r²SCAN+rVV10 predicts that a gain peak (mostly the O-H stretch of hydrogen-bonded OH bonded to three Ti; the lower in wavenumber of 2 such) in the infrared difference spectrum (after less before, reacting groups only, field normal to the surface, 20 cm-1 line width) of the step O-H* + MoO2Cl2 → O-MoO2Cl* + HCl on TiN(111), with a full layer of O in the places of the next N, and H on one O in three (0.9 nm² cell) (remark: not checked against measurements; an idealized termination; the product may have lower forms) has an IR intensity gained per cell (single-line equivalent at equal height) of 8.2 km/mol.
r²SCAN+rVV10 predicts that a gain peak (mostly the symmetric C-H stretch of CH3 bonded to N) in the infrared difference spectrum (after less before, reacting groups only, field normal to the surface, 20 cm-1 line width) of the step Si-H* + Hf(NMe2)4 → Si-Hf(NMe2)3* + HNMe2 on 4H-SiC(0001) surface with each topmost Si atom terminated by one H (1.0 nm² supercell) (remark: not checked against measurements; the product may have lower forms) has an IR intensity gained per cell (single-line equivalent at equal height) of 42 km/mol.
r²SCAN+rVV10 predicts that a gain peak (mostly the O-H stretch of hydrogen-bonded OH bonded to Si) in the infrared difference spectrum (after less before, reacting groups only, field normal to the surface, 20 cm-1 line width) of the step Zn-O-H* + Hf(NMe2)4 → Zn-O-Hf(NMe2)3* + HNMe2 (earlier: ZnMe2 binds at O-H and loses Me as CH4, then H2O replaces the grafted group's Me with OH, releasing CH4) on α-cristobalite SiO2(101) surface with 4.9 single silanol groups per nm² (1.6 nm² supercell) (remark: not checked against measurements; the product may have lower forms) has an IR intensity gained per cell (single-line equivalent at equal height) of 820 km/mol.
r²SCAN+rVV10 gives a gain peak (mostly the C-H stretch of CH bonded to two C and O) in the infrared difference spectrum (after less before, reacting groups only, field normal to the surface, 20 cm-1 line width) of the step AlMe2(OiPr) → AlMe(OiPr)* + Me* on bare Mo(110) (1.1 nm² cell) (remark: not checked against measurements; the product may have lower forms) an IR intensity gained per cell (single-line equivalent at equal height) of 21 km/mol.